Calculated properties

| compound | space group | case | method | remark | result |
|---|---|---|---|---|---|
| amorphous indium-gallium oxide (2:1 In:Ga) | - | In atom (neighbours O at 2.14, 2.15, 2.15, 2.32 and 2.55 Å; H at 1.74 Å; nearest metal Ga at 3.24 Å; 1.74 Å from the defect) at interstitial H (charge -1; as H on metal; nearest metals In at 1.7 Å, In at 2.7 Å, In at 2.9 Å, In at 3.3 Å and In at 3.4 Å) | r2SCAN ΔSCF | not checked against measurements; a learned potential made the glass; usually not the lowest form at this charge; includes a lasting rearrangement of the glass; without the cell's charged background, about 0.2 eV higher per unit of positive charge | In 3d BE shift vs. mean In BE of the defect-free film -0.23 eV |
| RuSi | Pm-3m | under uniaxial strain perpendicular to (111), in-plane lattice parameters fixed | DFT-r2SCAN | - | lowest normal-mode frequency of a small supercell at tensile strain ε = 6% (centre-of-mass translations omitted, negative for an unstable mode) 2.04 THz |
| Mo-substituted In2O3 (Ia-3, 3.12% of In atoms replaced, dopant density 9.5×10²⁰ cm⁻³) | - | periodic supercell, dopant charge state q = 0, site next to 6 O, undoped r2SCAN cell parameters, site point group -3, SOC not included | DFT-r2SCAN | not checked against measurements; another form is close in energy, and other methods may prefer it; dopant states pin the Fermi level, so the carrier count is an estimate | impurity potential seen by electrons 1.21 eV from E_C at a crystal momentum transfer of 0.62 Å⁻¹ (rms matrix element × V_cell) 58 eV Å³ |
| loss of one H atom from adsorbed (CH3)3CNH2 to the Rh(111) surface, leaving CH3C(CH2)(CH3)NH2* and H*, at a PF3 precoverage of 3.0 per nm² | - | A = 1.01 nm² | harmonic transition-state theory on rev-vdW-DF2 | this method missed its lab check on clean surfaces' barriers; may be too fast, as any rise to the separated fragments isn't counted | log10(k_f/s⁻¹) at 200 °C 4.9; log10(k_f/s⁻¹) at 300 °C 6.2; log10(k_f/s⁻¹) at 400 °C 7.1 |
| BAs (F-43m) at 3.12% S occupancy of the As site (1.1×10²¹ S atoms per cm³) | - | neutral dopants in a periodic supercell, undoped r2SCAN lattice parameters, without SOC | HSE06 on r2SCAN geometries | this method missed its lab check | Fermi energy referenced to the VBM 2.079 eV; electron Drude effective mass 0.386 m₀; ħω_p 2.02 eV |
| interstitially dissolved F in the subsurface region of RuAl(110) terminated by Al and Ru | - | adsorbate density 10.5 F nm⁻² (8/cell), lowest-energy position of the weakest-bound atom for depths from 2.15 to 4.3 Å, remaining adsorbates on the surface | rev-vdW-DF2 | metastable, as a structure with a displaced host atom lies over 1 eV lower | height of F relative to the top atomic plane of the clean surface -3.33 Å; shortest F–Al distance 1.93 Å; shortest F–Ru distance 2.12 Å; distance between F and its nearest F neighbour in the adsorbed layer 5.31 Å; Bader charge of the fluorine atom -0.94 e |
| cubic ZnTe | - | Ge_{Zn} defect, total spin moment of 1 μB in the +1 charge state and 0 μB in the 0 charge state | DFT-r2SCAN | this method missed its lab check | trap level E_t − E_v (+/0) 0.58 eV; trap depth E_c − E_t (+/0) 1.22 eV |
| Al2SbAs | P-4m2 | W on Al's site, an ordered alloy | r2SCAN+rVV10 | - | Bader charge of the W atom in charge state +1 0.79 e; Bader charge of the W atom in charge state 0 0.69 e |
| reaction OH* → H* + O* on Ni-terminated δ-Ni2Si(100) (axes b < a < c) precovered with 13.4 Si per nm² | - | A = 1.05 nm² | harmonic transition-state theory on optB88-vdW//rev-vdW-DF2 | the same calculation in rev-vdW-DF2 missed its lab check on clean surfaces' barriers; the surface itself rearranges; the barrier may be too high, as the path starts above the reactants' lowest state | log10(k_f/s⁻¹) at 200 °C 3.6; log10(k_f/s⁻¹) at 300 °C 5.1; log10(k_f/s⁻¹) at 400 °C 6.2; log10 of the reverse reaction rate per site in s⁻¹ at unit coverages and 300 °C -2.2 |
| tetragonal (P42/nmc) ZrO2 with Pr on 12.5% of the cation sites and compensating vacancies on 3.12% of the O sites | - | stress-free, one quasi-random Zr28Pr4O62 cell | r2SCAN+rVV10 | - | V per cation 34.48 Å^3 |
| TS3 (Ge(OH)3-OGe(OH)3 + H3PO4, Ge–O cleavage path, GeO2 cluster model, aq.) | - | 4 further explicit waters, etchant at 1 mol/L, associative path; at this point: Ge-O breaks | B3LYP-D4/C-PCM | - | Ge-O bond distance (bond to the leaving group) 2.610 Å; imag. freq. (abs. value) 42 cm-1 |
| TaC | Fm-3m | Pd migration by the vacancy mechanism, on C's site, paired with a vacancy of C, rich limits set by the pure elements or spontaneous vacancies, ignoring other compounds | PBEsol on r2SCAN geometries | the same calculation in r2SCAN missed its lab check; diffusion in real samples may be far faster | E_a for diffusion, equilibrium c_v, Ta-rich 3.08 eV; E_a for diffusion, equilibrium c_v, C-rich 3.51 eV |
| uncovered (110) surface of TiO2 with the rutile structure | - | ordered monolayer of the phosphonic acid C12H11O3P (R-PO(OH)2 → RPO3H* + H*, R = biphenyl-4-yl, H* on a surface anion) | BEEF-vdW on rev-vdW-DF2 geometries | not checked against measurements; sensitive to the slab's thickness; a small difference, which magnifies errors; at one density or more, protons moved, so the layer isn't quite the equation's product | differential reaction energy per molecule from 2.61 to 3.49 molecules/nm² (negative = favorable) -1.7 eV |
| amorphous indium gallium zinc oxide with an atomic ratio of In:Ga:Zn = 1:4:1 | - | 14 non-hydroxyl O atoms (those within 4 Å of the defect) at interstitial H (charge +1; as a hydroxyl; nearest metals Ga at 2.3 Å, Zn at 2.4 Å, Zn at 2.4 Å, Ga at 2.7 Å and Ga at 3.0 Å) | DFT-r2SCAN | not checked against measurements; a learned potential made the glass; without the cell's charged background, about 0.2 eV higher per unit of positive charge | average initial-state O 1s core-level binding energy shift relative to the same atoms in the defect-free structure 0.05 eV |
| regular Ge-Ge bond plus H near the GeO2-on-Ge(001) interface | - | Ge side of interface 1, d = 1.1 Å | HISS | one site in one model; shallow levels aren't counted; the passivant doesn't stay bonded at the defect; the defect moves or rebonds away from this site; includes a wider rearrangement of the stack | stable charge state q for E_F = E_V (Ge) 1 e; stable charge q with the Fermi energy at the bottom of the Ge conduction band -1 e |
| palladium interstitial in amorphous Cu50Zr50 | - | starting positions at the largest voids, after relaxation, mean over sites | DFT-r2SCAN | a learned potential made the glass | atoms-in-molecules (AIM) charge on Pd in its relaxed site -1.68 e; Bader volume of Pd at rest 22.2 Å^3; on-site magnetic moment of palladium in its relaxed configuration 0 Bohr magnetons; d_min(Pd–X) at rest, X = any neighbouring atom 2.51 Å |
| amorphous HfO2 on monolayer WS2 | - | O atom (bonded to 4 Hf at 2.07 to 2.34 Å; 2.4 Å from the defect's centre; 6.1 Å into the amorphous HfO2 from the other interface) at an O vacancy (charge 0; 6.2 Å into the amorphous HfO2 from the interface) in a stack | PBEsol ΔSCF on HSE06+D3(BJ) geometries | atoms' shifts narrowly missed their lab check; one small model of the interface | O 1s CLS vs. the same atom with the defect absent -0.01 eV; initial-state component of the O 1s CLS vs. the same atom in the defect-free cell 0.15 eV; final-state relaxation contribution to the O 1s BE shift vs. the same atom with no defect -0.16 eV |
| short-circuited Pt(001)/BaTiO3(001)/Pt(001) capacitor with a tetragonal P4mm film | - | 17 cation planes thick, ending in BaO, fcc Pt strained to fit the film, abrupt single-domain model, with La in place of all the outermost cations at its top interface, polarized away from the top interface, reached by spontaneous reversal from the opposite polarity | HSE06 band edges on the r2SCAN+rVV10 line-up | this method missed its lab check | Φ_n (P pointing away from the interface) 1.43 eV; n-type Schottky barrier with polarisation pointing towards the interface 1.59 eV; hole barrier Φ_h at the interface with negative bound polarization charge 1.91 eV; Φ_p (P pointing toward the interface) 1.74 eV |
| monoclinic HfO2 | P2_1/c | W_{Hf}–S_{O} complex, charge -1, spin 3/2, on the O site with 3 Hf at a mean 2.08 Å, about C1 symmetry, nucleus: Hf with 7 O at 2.05 to 2.31 Å, 3.13 Å from the atom with the most spin | r2SCAN on HSE06 geometries | - | net unpaired spin inside the atomic Voronoi polyhedron 0.008 electrons |
| amorphous gallium-zinc oxide (1:1 Ga:Zn) | - | Zn atom (bonded to 4 O; 3.71 Å from the defect) at an O vacancy (charge 0; the missing O was bonded to 2 Ga and 1 Zn; nearest metals Ga at 1.7 Å, Zn at 1.9 Å, Ga at 2.9 Å, Ga at 3.0 Å and Ga at 3.6 Å) | DFT-r2SCAN | not checked against measurements; a learned potential made the glass; includes a lasting rearrangement of the glass; with the core hole its sign may differ | initial-state contribution to the Zn 1s binding energy shift from the average over Zn atoms in the defect-free film 0.23 eV; initial-state chemical shift of the Zn 1s XPS binding energy from the same atom's defect-free value 0.49 eV |
| H interstitial in amorphous In-Ga-Zn-O (In:Ga:Zn = 5:1:6) | - | model 3 (162 atoms/cell), Fermi level at E_C, reservoir ½H2 | DD-PBE0 | a learned potential made the glass; not checked against measurements | defect formation energy at the lowest-energy site (q = -1, only the hydride counted for q = -1) 0.43 eV |
| slab model of the orthorhombic Pca21 Hf0.5Zr0.5O2 (101) surface (free-standing, 8 cation layers) | - | alternating hafnium and zirconium planes, polar direction c, 1 by 2 cell of area 74 Å² in which the positive face gains 1 OH⁻ and the negative face gains 1 H⁺ | r2SCAN on r2SCAN+rVV10 geometries | not checked against measurements; includes the effect of the field from its faces' net charge; the bare film is only metastable | reaction energy relative to the bare film per pair of charges added to the surfaces, with uptake of H2O (negative if favorable) -3.628 eV |
| the reaction SiH3Cl* → SiH3* + Cl* on Co/Si-terminated CoSi(100) precovered with 0.6 iPr-dad per nm² | - | 1.56 nm² cell, iPr-dad: 1,4-diisopropyl-1,4-diazabutadiene | optB88-vdW//rev-vdW-DF2 | the same calculation in rev-vdW-DF2 missed its lab check on clean surfaces' barriers; it may split as it lands | energy barrier for the surface reaction from the adsorbed initial state 0.44 eV |
| gas-phase oxidative addition Cu(hfac) + CH3OH → CuH(CH3O)(hfac) | - | hfac: hexafluoroacetylacetonate | PBE0-D3(BJ)//ωB97X-D3(BJ) | the same calculation in ωB97M-V missed its lab check on transition metals' reaction enthalpies; a species has a lower, rearranged form | molar reaction enthalpy Δ_rH at T = 298 K 110.5 kJ mol⁻¹ |
| W(110)-(2×1)-O, 0.5 ML O in threefold hollow sites | - | recoil ejection of W from the surface, W given 11.22 eV along the outward surface normal, 10 W-W and 1 W-O bonds to the rest of the surface, Δz = 1.20 Å below the highest atom, 1.13 nm² cell, 0 K, single run | r2SCAN molecular dynamics | - | atomic-sphere magnetic moment of the W at t = 16.01 fs 0.00 Bohr magnetons; atomic-sphere magnetic moment of the W at t = 33.68 fs 1.16 Bohr magnetons; atomic-sphere magnetic moment of the W at t = 51.68 fs 2.18 Bohr magnetons; atomic-sphere magnetic moment of the W at t = 72.68 fs 3.03 Bohr magnetons; atomic-sphere magnetic moment of the W at t = 96.68 fs 3.44 Bohr magnetons; atomic-sphere magnetic moment of the W at t = 123.68 fs 3.86 Bohr magnetons |
| •C≡Si3 center with O added close to the SiO2/4H-SiC{0001} interface | - | 1.0 Å from the SiO2/4H-SiC(000-1) C-face interface (interface 2), on the 4H-SiC side | DFT-r2SCAN | one site in one model; the site was built around H, so may be tight; a lower structure may be missing; not checked against measurements | passivation energy E_pass vs. O2 molecules at E_F = E_v + E_g/2 of 4H-SiC (exothermic if negative) -1.05 eV; passivation reaction energy (negative if exothermic) from H2O, releasing H2 (Fermi level at mid-gap of 4H-SiC) 1.44 eV |
| diamond(100)-(2×1), with one H on each dimer atom | - | etch step H2O2(g) → H2O (near the surface, with no covalent bond to it) + O (on a further C and a further H), with the surface's C-H parted (the first reaction of H2O2 near the C-C back bond of (*C)2(*CH)CH), 1.01 nm² cell | r2SCAN+rVV10 | its electronic state is in doubt | Bader atomic charge of the reacting carbon atom in the transition-state structure 0.01 e |
| regular Zr-O bond in the interfacial region of orthorhombic Hf0.5Zr0.5O2(100) on amorphous SiO2 | - | 0.6 Å into the orthorhombic Hf0.5Zr0.5O2 from interface 1, total charge 0, reaction: Zr-O + H2O → Zr-OH + H-O | r2SCAN + harmonic transition-state theory | one path at one site in one model; a route with other bond changes is lower; only H's modes are counted, with one too many at the saddle; no tunnelling; not checked against measurements | k_f,H/k_f,D at 125 °C 2.6; k_f,H/k_f,D at 400 °C 1.7; H/D KIE for the reverse step at 125 °C 2.3; H/D KIE for the reverse step at 400 °C 1.6 |
| wurtzite AlN | P6_3mc | Ni_{Al} defect, charge +1, spin 1, about C3v symmetry, nucleus: Al with 4 N at 1.87 to 1.94 Å, 3.13 Å from the atom with the most spin, mean of 3 alike | r2SCAN on HSE06 geometries | may be spin-contaminated | quadrupole coupling constant C_Q(²⁷Al) 4.81 MHz; net unpaired spin inside the atomic Voronoi polyhedron 0.004 electrons |
| reaction Ru(acac)2(CO)2* → Ru(acac)2(CO)* + CO* on Ru(10-15) precovered with 5.9 O per nm² | - | 1.69 nm² cell, acac: acetylacetonate | rev-vdW-DF2 | this method missed its lab check on clean surfaces' barriers; the layer rearranges into a higher form than its reference, and a lower one may exist; the search may have missed a lower arrangement of the layer; any barrier to entering the layer is left out | saddle-point energy with respect to the gaseous reactant -1.86 eV |
| initially bare β-Si3N4(10-10), then modified (added HF: 6.8 per nm²) | - | recoil ejection of NH3 from the surface, NH3 given 0.4899 eV along the outward surface normal as one unit, without covalent bonds to the substrate, N 0.69 Å beneath the top atom, 1.32 nm² cell, T = 0 K, one MD run | r2SCAN molecular dynamics | may be off, as the trajectory didn't conserve energy well | magnetization integrated over the atomic spheres of the NH3 at 22.3 fs 0.00 Bohr magnetons; magnetization integrated over the atomic spheres of the NH3 at 47.8 fs 0.00 Bohr magnetons |
| otherwise H-covered Si(110) | - | band of the symmetric C-H stretch of CH3 bonded to Si (one mode per cell) at the reacting site after the step SiH3CH3(g) → SiH2CH3* + H* (at two bonded surface atoms (bare Si and bare Si)), 1.3 nm² cell | rev-vdW-DF2 | not checked against measurements; the product may have lower forms | out-of-plane IR intensity per cell 1.8 km/mol |